Calculated properties

compound  system  functional  remark  result
Zn-Sn co-doped wurtzite GaN with 4.17% Zn and 4.17% Sn on the cation sites  fully relaxed, one Ga₄₄Zn₂Sn₂N₄₈ SQS, uniform switching through the layered hexagonal (P6_3/mmc) structure  LDA  not checked against measurements  polarisation switching barrier 459.9 meV per formula unit; ΔE(reversed − initial), same dopant site occupancy 1.3 meV per formula unit; spontaneous polarization P_s (half the switched charge along c) 135.1 μC/cm2
Ce-doped wurtzite ZnO with Ce on 2.08% of cation sites and charge-compensating vacancies on 2.08% of cation sites  fully relaxed, one Zn₄₆CeO₄₈ SQS, uniform switching through the layered hexagonal (P6_3/mmc) structure  r2SCAN  not checked against measurements  polarisation switching barrier 117.7 meV per formula unit; ΔE(reversed − initial), same dopant site occupancy -0.1 meV per formula unit; spontaneous polarization P_s (half the switched charge along c) 88.0 μC/cm2
wurtzite GaN with Dy on 4.17% of the cation sites  stress-free, one quasi-random Ga46Dy2N48 cell, lowest unconstrained path found for polarization reversal in 48 formula units  r2SCAN  not checked against measurements  polarisation switching barrier 105.7 meV per formula unit
polar orthorhombic (Pca21) Hf₀.₅Zr₀.₅O₂  (101) layer under equibiaxial strain of +2%, one Hf₁₆Zr₁₆O₆₄ special quasi-random cell, domain-wall-free polarization reversal through the tetragonal phase  r2SCAN  not checked against measurements; the tetragonal structure is distorted  polarisation switching barrier 42.0 meV per formula unit; spontaneous polarization P_s (half the switched charge along c) 45.7 μC/cm2
wurtzite GaN with Mg on 16.7% of the cation sites and Ge on 16.7% of the cation sites  stress-free, one quasi-random Ga32Mg8Ge8N48 cell, lowest unconstrained path found for polarization reversal in 48 formula units  PBEsol  not checked against measurements  polarisation switching barrier 98.7 meV per formula unit
Ca-Si co-doped wurtzite GaN with 8.33% Ca and 8.33% Si on the cation sites  (0001) film, ε_xx = ε_yy = +2%, single SQS cell (Ga₄₀Ca₄Si₄N₄₈), lowest unconstrained switching pathway found, 48 f.u. switched  HSE06 on r2SCAN+rVV10 geometries  not checked against measurements  polarisation switching barrier 82.7 meV per formula unit
polar orthorhombic (Pca21) ZrO2 with Y on 12.5% of the cation sites and W on 6.25% of the cation sites  stress-free, one quasi-random Zr26Y4W2O64 cell, uniform polarization reversal through the tetragonal structure  r2SCAN  not checked against measurements; the tetragonal structure is distorted  polarisation switching barrier 13.7 meV per formula unit; ΔE(reversed − initial), same dopant site occupancy -2.9 meV per formula unit; spontaneous polarization P_s (half the switched charge along c) 42.9 μC/cm2
wurtzite AlN with Ca on 16.7% of the cation sites and Ti on 16.7% of the cation sites  (0001) film at +3% biaxial strain, one quasi-random Al32Ca8Ti8N48 cell, uniform polarization reversal through the layered hexagonal structure  r2SCAN  not checked against measurements  polarisation switching barrier 171.8 meV per formula unit; ΔE(reversed − initial), same dopant site occupancy -4.8 meV per formula unit; spontaneous polarization P_s (half the switched charge along c) 103.7 μC/cm2
polar orthorhombic (Pca21) HfO2 with Y on 6.25% of the cation sites and compensating vacancies on 1.56% of the O sites  (001) film at +1% biaxial strain, one quasi-random Hf30Y2O63 cell, uniform polarization reversal with oxygen crossing the cation planes, through Pbcm  r2SCAN+rVV10  not checked against measurements  polarisation switching barrier 167.1 meV per formula unit; ΔE(reversed − initial), same dopant site occupancy 3.5 meV per formula unit; spontaneous polarization P_s (half the switched charge along c) 68.3 μC/cm2
Mg-Ti co-doped wurtzite GaN with 8.33% Mg and 8.33% Ti on the cation sites  (0001) film, ε_xx = ε_yy = +2%, single SQS cell (Ga₄₀Mg₄Ti₄N₄₈), lowest unconstrained switching pathway found, 48 f.u. switched  HSE06 on r2SCAN+rVV10 geometries  not checked against measurements  polarisation switching barrier 86.6 meV per formula unit
cation-codoped polar orthorhombic ZrO₂ containing Sr (6.25% of cation sites) and Nb (12.5% of cation sites)  fully relaxed at zero stress, one Zr₂₆Nb₄Sr₂O₆₄ special quasirandom structure, uniform switching path that exchanges the polar and spacer layers  r2SCAN  not checked against measurements; the band's highest image may be no saddle  polarisation switching barrier 24.3 meV per formula unit
polar orthorhombic (Pca21) ZrO2 with Er on 6.25% of the cation sites and compensating vacancies on 1.56% of the O sites  (111) film at +2% biaxial strain, one quasi-random Zr30Er2O63 cell, uniform polarization reversal with oxygen crossing the cation planes, through Pbcm  r2SCAN  not checked against measurements  polarisation switching barrier 159.6 meV per formula unit; ΔE(reversed − initial), same dopant site occupancy -2.6 meV per formula unit; spontaneous polarization P_s (half the switched charge along c) 72.2 μC/cm2
polar orthorhombic (Pca21) HfO2 with Sc on 3.12% of the cation sites and H on 1.56% of the anion sites  stress-free, one quasi-random Hf31ScO63H cell, uniform polarization reversal with the polar and spacer layers swapping roles  PBEsol  not checked against measurements; another path to the same state is lower  polarisation switching barrier 94.8 meV per formula unit
vacancy-compensated Ca-doped Pca2₁ Hf₀.₅Zr₀.₅O₂, Ca on 6.25% of cation sites and vacancies on 3.12% of O sites  (001) film, ε_xx = ε_yy = +2%, single SQS cell (Hf₁₅Zr₁₅Ca₂O₆₂), lowest unconstrained switching pathway found, 32 f.u. switched  r2SCAN  not checked against measurements; its saddle is one of uniform reversal  polarisation switching barrier 26.7 meV per formula unit
vacancy-compensated Ca-doped Pca2₁ HfO₂, Ca on 6.25% of cation sites and vacancies on 3.12% of O sites  +2% biaxially strained (001) film, disorder represented by a single Hf₃₀Ca₂O₆₂ SQS, concerted polarization flip via Pbcm as the oxygens pass between cations from one side of their plane to the other  LDA  not checked against measurements  polarisation switching barrier 148.2 meV per formula unit; ΔE(reversed − initial), same dopant site occupancy 0.0 meV per formula unit; spontaneous polarization P_s (half the switched charge along c) 65.1 μC/cm2
cation-codoped polar orthorhombic ZrO₂ containing Y (9.38% of cation sites) and V (9.38% of cation sites)  zero stress, single Zr₂₆Y₃V₃O₆₄ SQS, homogeneous polarization switching via the tetragonal phase  HSE06 on r2SCAN+rVV10 geometries  not checked against measurements; the polar phase is strongly distorted  polarisation switching barrier 22.3 meV per formula unit
vacancy-compensated Ba-doped Pca2₁ Hf₀.₅Zr₀.₅O₂, Ba on 6.25% of cation sites and vacancies on 3.12% of O sites  (001) film, ε_xx = ε_yy = +2%, single SQS cell (Hf₁₅Zr₁₅Ba₂O₆₂), lowest unconstrained switching pathway found, 32 f.u. switched  HSE06 on r2SCAN+rVV10 geometries  not checked against measurements  polarisation switching barrier 27.8 meV per formula unit
cation-codoped polar orthorhombic HfO₂ containing Y (6.25% of cation sites) and W (3.12% of cation sites)  σ = 0, Hf₂₉Y₂WO₆₄ SQS (one configuration), homogeneous P reversal through Pbcm, O anions traversing the metal planes  r2SCAN+rVV10  not checked against measurements  polarisation switching barrier 162.6 meV per formula unit; ΔE(reversed − initial), same dopant site occupancy 0.9 meV per formula unit; spontaneous polarization P_s (half the switched charge along c) 68.0 μC/cm2
vacancy-compensated Sr-doped Pca2₁ Hf₀.₅Zr₀.₅O₂, Sr on 3.12% of cation sites and vacancies on 1.56% of O sites  +2% biaxially strained (001) film, disorder represented by a single Zr₁₆Hf₁₅SrO₆₃ SQS, concerted polarization flip via Pbcm as the oxygens pass between cations from one side of their plane to the other  r2SCAN+rVV10  not checked against measurements  polarisation switching barrier 150.8 meV per formula unit; ΔE(reversed − initial), same dopant site occupancy 0.9 meV per formula unit; spontaneous polarization P_s (half the switched charge along c) 68.2 μC/cm2
Si-doped polar orthorhombic Hf₀.₂₅Zr₀.₇₅O₂ (Pca2₁) with Si on 3.12% of cation sites  σ = 0, Zr₂₄Hf₇SiO₆₄ SQS (one configuration), homogeneous P reversal through Pbcm, O anions traversing the metal planes  r2SCAN  not checked against measurements  polarisation switching barrier 161.6 meV per formula unit; ΔE(reversed − initial), same dopant site occupancy -0.6 meV per formula unit; spontaneous polarization P_s (half the switched charge along c) 74.5 μC/cm2
Al-doped wurtzite Zn₀.₆₇Mg₀.₃₃O with Al on 12.5% of cation sites and charge-compensating vacancies on 6.25% of cation sites  fully relaxed, one Zn₂₃Mg₁₆Al₆O₄₈ SQS, uniform switching through the layered hexagonal (P6_3/mmc) structure  r2SCAN+rVV10  not checked against measurements  polarisation switching barrier 23.7 meV per formula unit; ΔE(reversed − initial), same dopant site occupancy -1.6 meV per formula unit
vacancy-compensated Sr-doped Pca2₁ HfO₂, Sr on 6.25% of cation sites and vacancies on 3.12% of O sites  0% biaxially strained (111) film, disorder represented by a single Hf₃₀Sr₂O₆₂ SQS, concerted polarization flip via Pbcm as the oxygens pass between cations from one side of their plane to the other  HSE06 on r2SCAN+rVV10 geometries  not checked against measurements  polarisation switching barrier 164.8 meV per formula unit
Zn-Ge co-doped wurtzite GaN with 16.7% Zn and 16.7% Ge on the cation sites  fully relaxed, one Ga₃₂Zn₈Ge₈N₄₈ SQS, uniform switching through the layered hexagonal (P6_3/mmc) structure  PBEsol  not checked against measurements  polarisation switching barrier 433.5 meV per formula unit; ΔE(reversed − initial), same dopant site occupancy 0.4 meV per formula unit; spontaneous polarization P_s (half the switched charge along c) 134.1 μC/cm2
wurtzite-structure BeO with 16.7% of its cation sites occupied by Zn  fully relaxed, one Be₄₀Zn₈O₄₈ SQS, uniform switching through the layered hexagonal (P6_3/mmc) structure  r2SCAN  not checked against measurements  polarisation switching barrier 243.3 meV per formula unit; ΔE(reversed − initial), same dopant site occupancy 0.3 meV per formula unit